Simulation summary

With r²SCAN, we obtain for MnFeCo2Ni4 in Pmm2 (-1.5% (001) biaxial strain) a computed electronic band gap of 0.00 eV.

Calculations on TaW2Cu in Fm-3m with r²SCAN yield a computed electronic band gap of 0.00 eV.

Calculations on Pb6Se5Te in P-3m1 with HSE06 yield a computed electronic band gap of 0.86 eV.

Calculations on YPd2Zn in Pmma with OFR2 yield a computed electronic band gap of 0.00 eV.

Calculations on a sheet of Sn2SeTe with HSE06 yield a computed electronic band gap of 0.85 eV.

Calculations on Rh2Pd3 in R-3m (external pressure of 8 GPa) with rSCAN yield a computed electronic band gap of 0.00 eV.

Calculations on HfPtS4 in P1 with rev-vdW-DF2 yield a computed electronic band gap of 0.88 eV.

Calculations on SnY4S7 in P-3m1 (at 1.5 GPa) with rev-vdW-DF2 yield a computed electronic band gap of 1.44 eV.

With r²SCAN, we obtain for Ca3W2N6 in I4/mmm (biaxially strained by +2% in the (001) plane, cell otherwise fixed) a computed electronic band gap of 0.00 eV.

With LDA+SOC, we obtain for Mg6SnSiNF in F-43m (-2.4% uniaxial strain along [111], other dimensions held) a computed electronic band gap of 0.00 eV.

When unstrained Cu2ZnSnSe4 (I-4) is measured, the band gap is 1.0 eV (direct). Calculations on Cu2ZnSnSe4 (CZTSe) in I-42m (+2.25% [110]/[001] shear strain) with HSE06 yield a computed electronic band gap of 0.61 eV.

Calculations on ScAlSi2 in P-3m1 (cell parameters taken from LaAlSi2) with HSE06 yield a computed electronic band gap of 0.00 eV.